trigonal NbW2MoSe8 (space group P3m1), I_Se center (site 4 of 8), substituted fraction x = 1/24
functional: PBE+D3(BJ)
electronic DOS in a window of about ±0.4 eV centered on the Fermi energy: 0.278 states/eV per atom

In3AlO6 (space group Cm)
functional: DFT-PBEsol
mean atomic volume: 12.7 Å3/atom

BaSrCa2N2Cl2 (space group R3m), S substituting for Cl (next to 3 Ca and 3 Sr), 1 in 8
functional: SevenNet-l3i5 (machine-learned potential)
substitution energy: 0.86 eV

monoclinic ordered In0.2Al0.8P (space group Cm), neutral Vac_Al center (site 2 of 4), 30-atom supercell, referenced to the pure elements
functional: DFT (LDA)
remark: doubtful: it includes the strain energy of another functional's geometry
formation enthalpy: 5.36 eV